DFT results

Co₇Ni₂Ir in C2/m | r2SCAN | average Bader volume of Co 10.6 Å^3 | average Bader volume of Ni 11.0 Å^3 | average Bader volume of Ir 15.9 Å^3
SrAu₄Sb in F-43m | r2SCAN | average Bader volume of Sr 17.3 Å^3 | average Bader volume of Au 21.3 Å^3 | average Bader volume of Sb 27.6 Å^3
La3Rh4P4 in Immm | r2SCAN | average Bader volume of La 19.9 Å^3 | average Bader volume of Rh 18.4 Å^3 | average Bader volume of P 17.9 Å^3
AgSeS₅ in P-1 | r²SCAN+rVV10 | average Bader volume of Ag 20.2 Å^3 | average Bader volume of Se 26.6 Å^3 | average Bader volume of S 25.6 Å^3
Ti₃P₂S₈ in P-3m1 | r²SCAN+rVV10 | average Bader volume of Ti 9.3 Å^3 | average Bader volume of P 19.7 Å^3 | average Bader volume of S 28.0 Å^3
La₃N₂Se in Cmcm | r2SCAN | average Bader volume of La 23.1 Å^3 | average Bader volume of N 16.2 Å^3 | average Bader volume of Se 35.3 Å^3
Ba₂InNbO₆ in Fm-3m | r2SCAN | average Bader volume of Ba 22.1 Å^3 | average Bader volume of In 11.1 Å^3 | average Bader volume of Nb 8.7 Å^3 | average Bader volume of O 13.2 Å^3
C18H13ClN2O in P-1 | r²SCAN+rVV10 | average Bader volume of C 10.0 Å^3 | average Bader volume of H 6.5 Å^3 | average Bader volume of O 16.0 Å^3 | average Bader volume of N 18.9 Å^3 | average Bader volume of Cl 31.6 Å^3
BiS in Cm | r²SCAN+rVV10 | average Bader volume of Bi 27.2 Å^3 | average Bader volume of S 27.7 Å^3
ordered Cu₃Ga₀.₂₅Al₀.₇₅ in P4/mmm | r2SCAN | average Bader volume of Cu 13.2 Å^3 | average Bader volume of Ga 12.8 Å^3 | average Bader volume of Al 7.2 Å^3
Ni2RhAu in P4/mmm | r2SCAN | average Bader volume of Ni 10.7 Å^3 | average Bader volume of Rh 14.7 Å^3 | average Bader volume of Au 16.9 Å^3
KTlRuBr6 in P-31c | r²SCAN+rVV10 | average Bader volume of K 21.7 Å^3 | average Bader volume of Tl 23.0 Å^3 | average Bader volume of Ru 14.9 Å^3 | average Bader volume of Br 37.3 Å^3
La₄GaAsSe₂ in P2/m | r²SCAN+rVV10 | average Bader volume of La 24.0 Å^3 | average Bader volume of Ga 35.6 Å^3 | average Bader volume of As 35.1 Å^3 | average Bader volume of Se 34.1 Å^3
ReHCl6 in P-1 | r²SCAN+rVV10 | average Bader volume of Re 12.5 Å^3 | average Bader volume of H 2.5 Å^3 | average Bader volume of Cl 27.3 Å^3
ZrNbNi₂Ge₄ in P4mm | r2SCAN | average Bader volume of Zr 14.1 Å^3 | average Bader volume of Nb 14.5 Å^3 | average Bader volume of Ni 12.1 Å^3 | average Bader volume of Ge 17.8 Å^3
V5B2Sb in I4/mcm | r2SCAN | average Bader volume of V 10.6 Å^3 | average Bader volume of B 10.9 Å^3 | average Bader volume of Sb 23.6 Å^3